Calculated properties

Calculations on Ga2ZnS4 (space group I-4, tetragonal) (at the lattice parameters of CdGa2S4) with GGA-PBE yield a mean nearest-neighbour (NN) spacing of 2.355 Å and an average Zn-site bond length (4 nearest neighbors) of 2.423 Å.
With PBEsol0, we obtain for diamond cubic Si (space group Fd-3m) a computed E_gap of 1.78 eV. In the lab, Si (Fd-3m) shows a band gap of 1.12 eV (adamantine, 300 K).
Calculations on SiZrO4 (space group R-3m, rhombohedral) with GGA-PBEsol yield a formation energy from the elements of -2.53 eV per atom. In experiments on SiZrO4 (phase not stated), the formation enthalpy is -2024 kJ/mol (single crystal, 298.15 K, derived from oxide decomposition equilibrium).
Calculations on SnCSi2O8 (space group P3m1, trigonal) (at p = 3 GPa) with PET-OMat-S (machine-learned potential) yield an average volume per atom of 17.4 A^3/atom.
Calculations on MgBi2O5 (space group Cmcm) (at 9 GPa) with GGA-PBE yield a N(E) within ~0.4 eV of E_F of 0.272 states/eV per atom.
With MACE-MPA-0 (machine-learned potential), we obtain for AlIn2P3 (space group I-4m2, tetragonal) (at the lattice parameters of In2AlAs3) a C44 of 39.12 GPa, a Poisson's ratio from the Hill-averaged bulk and shear moduli of 0.224, a longitudinal wave speed c_L in a polycrystal of 4.976 km/s, a polycrystalline transverse sound velocity of 2.967 km/s and a θ_D^el of 324.3 K.
Calculations on In2ZnSe4 (space group Aem2, orthorhombic) with GGA-PBE yield an electron band mass of 0.11 m_0.
Calculations on Bi2Rb (space group Fd-3m, cubic) with PBEsol+D3(BJ) (remark: doubtful: it includes the strain energy of another functional's geometry) yield a formation energy from the elements of -0.34 eV per atom.
Calculations on Ga4As3Bi (space group P-4m2) with GGA-PBE yield a formation energy from the elements of -0.22 eV per atom.
Calculations on In2TeSe (space group Cm) (-3.6% biaxial strain in the (001) plane) with PBE0@PBE yield a computed E_gap of 2.06 eV.
Calculations on SnNaP (space group P6_3mc, hexagonal) ((10-10)-plane biaxial strain: +2%) with GGA-PBE yield an average volume per atom of 27.0 A^3/atom.
Calculations on GeSi3 (space group Pmc21) (+6.75% shear strain between [001] and [100]) with Tersoff (force field) yield a softest optical mode frequency at q = 0 (negative if unstable) of 118.3 cm⁻¹.
With MACE-MPA-0 (machine-learned potential), we obtain for CoZnTe2 (space group P-4m2) an average volume per atom of 27.0 A^3/atom.
Calculations on AlBiLuScO6 (space group R3, rhombohedral) with r²SCAN yield an isotropic shear modulus μ (Hill approximation) of 74.02 GPa, a VRH Young's modulus of 193.0 GPa, a C11 of 302.1 GPa, a C12 of 150.7 GPa and a C13 of 100.4 GPa.
Calculations on BiMnK (space group P4/nmm, tetragonal) with LAK yield a magnetic moment of 0.00 μB/atom.
With GGA-PBEsol, we obtain for permingeatite (Cu3SbSe4) (shear strain of +4.5% between the [110] and [001] directions) a N(E) within ~0.2 eV of E_F of 0.316 states/eV per atom.